First-principles data

Co-for-Cu substitution at the (101)[010] symmetric tilt grain boundary in the θ phase CuAl2, substituting for Cu 2.0 Å from the boundary plane, one solute atom per 0.92 nm²
functional: r²SCAN
remark: not checked against measurements; a lower structure of the clean boundary exists
energy change on moving the solute from a substitutional site in bulk CuAl2 to the segregation site: -0.20 eV